ωB97M-V//r²SCAN+rVV10 predicts that the reaction Ga(CH3)3(g) → Ga(CH3)2* + CH3* (dissociative adsorption; Ga(CH3)2 goes to the As atom and CH3 to the In atom) at two bonded surface atoms (bare In and bare As) on clean GaAs (110) facet (1.35 nm² supercell) (remark: not checked against measurements; the adsorbed state is at another site) has an adsorption energy before reaction (negative if bound) of -0.96 eV.